Simulation summary

| formula | space group | case | theory | result | expt. |
|---|---|---|---|---|---|
| hexagonal Nb3S4 | P63/m | Fe_Nb, 16.7% Fe-doped | DFT (r2SCAN) | lattice constant a 9.596 Å; lattice constant c 3.407 Å; mean distance from the doped site to its 8 nearest neighbours 2.583 Å; change in volume per atom -0.343 % | - |
| trigonal Hf2TiSSe5 | P3m1 | Br_S, sublattice concentration 1/4 | r2SCAN+D3(BJ) | lattice constant a 3.666 Å; lattice constant c 18.39 Å; mean distance from the doped site to its 3 nearest neighbours 2.777 Å; change in volume per atom 0.517 % | - |
| tetragonal Cu3AsSe4 | I-42m | - | DFT (r2SCAN) | lattice constant a 5.563 Å; lattice constant c 11.07 Å | a = 5.57, c = 10.957 Å (tetragonal, sphalerite-like) |
| monoclinic YSc5InN7 | Cm | - | DFT (r2SCAN) | lattice constant a 10.24 Å; lattice constant b 4.589 Å; lattice constant c 7.255 Å | - |
| rhombohedral LaRh6Se8 | R-3 | P_Se (3-fold site), sublattice concentration 1/16 | DFT (r2SCAN) | lattice constant a 9.365 Å; lattice constant c 11.81 Å; mean distance from the doped site to its 3 nearest neighbours 2.252 Å; change in volume per atom -0.454 % | - |
| t-elemental selenium | - | Ag_Se, 3.7% Ag-doped | r2SCAN+D3(BJ) | lattice constant a 4.232 Å; lattice constant c 5.022 Å; mean distance from the doped site to its 2 nearest neighbours 2.611 Å; change in volume per atom -3.558 % | - |
| Sc2Rh5CuB2 | P4/mbm | - | DFT (r2SCAN) | lattice constant a 9.216 Å; lattice constant c 3.047 Å | a = 9.267, c = 3.029 Å (298 K) |
| rhombohedral YScAl2N4 | R3m | - | hybrid DFT (HSE06) | lattice constant a 3.103 Å; lattice constant c 30.31 Å; density 4.809 g/cm³; mean distance to the nearest neighbour 2.165 Å; shortest distance between two atoms 2.106 Å | - |
| tetragonal Ba4As | I4/m | K_Ba, sublattice concentration 1/20 | DFT (PBEsol) | lattice constant a 10.76 Å; lattice constant c 4.139 Å; mean distance from the doped site to its 4 nearest neighbours 3.730 Å; change in volume per atom 0.570 % | - |
| tetragonal Ir3Pt | P4/mmm | Fe_Pt, sublattice concentration 1/8 | DFT (r2SCAN) | lattice constant a 2.730 Å; lattice constant c 7.730 Å; mean distance from the doped site to its 12 nearest neighbours 2.726 Å; change in volume per atom -0.531 % | - |
| titanium aluminium carbide 312 MAX phase | - | - | DFT (r2SCAN) | lattice constant a 3.069 Å; lattice constant c 18.63 Å | a = 3.07, c = 18.58 Å (polycrystal) |
| tetragonal zinc carbodiimide | I-42d | Cd_Zn, sublattice concentration 1/12 | hybrid DFT (HSE06) | lattice constant a 9.025 Å; lattice constant c 5.382 Å; mean distance from the doped site to its 4 nearest neighbours 2.214 Å; change in volume per atom 1.979 % | - |
| rhombohedral BaSrPBr | R3m | - | hybrid DFT (HSE06) | lattice constant a 4.575 Å; lattice constant c 23.04 Å; density 4.006 g/cm³; mean distance to the nearest neighbour 3.154 Å; shortest distance between two atoms 3.045 Å | - |
| tetragonal CaScGa | P4/nmm | Al_Ga, sublattice concentration 1/8 | DFT (r2SCAN) | lattice constant a 4.767 Å; lattice constant c 7.002 Å; mean distance from the doped site to its 5 nearest neighbours 2.895 Å; change in volume per atom 0.876 % | - |
| orthorhombic Ba5Pd2Sn | Fmmm | - | DFT (PBEsol) | lattice constant a 12.06 Å; lattice constant b 12.06 Å; lattice constant c 15.75 Å | - |
| orthorhombic MnZnSnSe4 | Imma | Cu_Zn, sublattice concentration 1/4 | DFT (r2SCAN) | lattice constant a 7.625 Å; lattice constant b 7.788 Å; lattice constant c 11.06 Å; mean distance from the doped site to its 4 nearest neighbours 2.436 Å; change in volume per atom -1.243 % | - |
| monoclinic Ba2BiTaO6 | C2/m | Ni_Bi, sublattice concentration 1/4 | DFT (r2SCAN) | lattice constant a 10.34 Å; lattice constant b 5.986 Å; lattice constant c 6.017 Å; mean distance from the doped site to its 6 nearest neighbours 2.199 Å; change in volume per atom -3.960 % | - |
| orthorhombic Hf5TaRu6 | Immm | - | DFT (r2SCAN) | lattice constant a 4.550 Å; lattice constant b 6.429 Å; lattice constant c 13.64 Å; density 13.98 g/cm³; mean distance to the nearest neighbour 2.764 Å; shortest distance between two atoms 2.754 Å | - |
| rhombohedral HfInSe2 | R3m | - | DFT (PBEsol) | lattice constant a 3.619 Å; lattice constant c 25.36 Å | - |
| tetragonal Zr2InGa2 | P4/mbm | Ge_Ga, sublattice concentration 1/12 | DFT (r2SCAN) | lattice constant a 6.962 Å; lattice constant c 3.991 Å; mean distance from the doped site to its nearest neighbour 2.439 Å; change in volume per atom -0.015 % | - |
| hexagonal nickel(IV) oxide | P63mc | - | HSE06+D3 | lattice constant a 2.760 Å; lattice constant c 9.125 Å; density 5.001 g/cm³; mean distance to the nearest neighbour 1.846 Å; mean spacing of the layers 4.563 Å | - |
| orthorhombic Sc3P2 | Pnma | - | DFT (r2SCAN) | lattice constant a 6.945 Å; lattice constant b 3.773 Å; lattice constant c 14.43 Å; density 3.459 g/cm³; mean distance to the nearest neighbour 2.611 Å; shortest distance between two atoms 2.596 Å | - |
| orthorhombic Rb2PdSe2 | Immm | - | DFT (r2SCAN) | lattice constant a 3.806 Å; lattice constant b 7.666 Å; lattice constant c 10.15 Å; density 4.882 g/cm³; mean distance to the nearest neighbour 2.904 Å; shortest distance between two atoms 2.506 Å | - |
| YNiZn11 | P-1 | - | DFT (r2SCAN) | lattice constant a 4.997 Å; lattice constant b 6.667 Å; lattice constant c 6.667 Å | - |